When LiCaBN2 (I-4m2) is calculated with PBEsol (remark: without LO-TO splitting), the top optical phonon is 1674 cm-1.

When tetragonal Ta₂Cu₃ (No. 139) is calculated with RPA@r2SCAN, the energy of formation is 0.13 eV/atom.

We ran PBEsol on TaCo6Cu (P4/mmm) (+3% uniaxial strain along [001], other dimensions held) and found that its net moment is 0.92 μB/atom.

When CaRuC (P4/nmm) is calculated with PBEsol, the density of states within about 0.2 eV of the Fermi level is 0.456 states/eV per atom.

We ran LDA on hexagonal Hg₃PdGa₂Al₃ (No. 189) (remark: doubtful) and found that its density of states within about 0.2 eV of the Fermi level is 0.403 states/eV per atom.

We ran TASK on tetragonal Cs₂MgGeS₄ (No. 121) and found that its mean electron mass is 1.65 m_e.

We ran SevenNet-0 (machine-learned potential) on KSeO2F (P21/m) and found that its energy of formation is -1.59 eV/atom.

We ran PBEsol on monoclinic Sr₂Cu₂Cr₂TeS₅ (No. 6) and found that its shear modulus (Hill average) is 32.89 GPa, its Young's modulus (Hill average) is 83.92 GPa, its largest spin moment on one atom is 2.818 μB, its Poisson's ratio (Hill average) is 0.276, its longitudinal speed of sound in a polycrystal is 4.672 km/s and its transverse speed of sound in a polycrystal is 2.599 km/s.

We ran vdW-DF2 on Zr3HfCN3 (P4/mmm) and found that its theoretical band gap is 0.00 eV.

When Cs2NaFeI6 (P-3m1) is calculated with r²SCAN, the net moment is 0.50 μB/atom.

When tetragonal Y₂PdAu₃Ga₄ (No. 115) is calculated with r²SCAN, the energy of formation is -0.73 eV/atom.

We ran vdW-DF-cx on CdSnGeO5 (C2/c) (remark: doubtful) and found that its hole mass (harmonic mean over directions) is 3.631 m_e.

We ran r2SCAN+D3(BJ) on trigonal W₃TaS₂Se₄Te₂ (No. 156) and found that its density of states within about 0.4 eV of the Fermi level is 0.192 states/eV per atom.

When hexagonal V₄ZnSnC₂ (No. 187) is calculated with PBEsol, the theoretical band gap is 0.00 eV.

When hexagonal Hf₃Ti₃Ge₂Si (No. 189) is calculated with PET-OMat-S (machine-learned potential), the volume is 17.7 Å³/atom.

We ran MACE-MPA-0 (machine-learned potential) on tetragonal ZrIrGa₅ (No. 123) (+1% biaxial strain parallel to (001)) and found that its volume is 17.5 Å³/atom.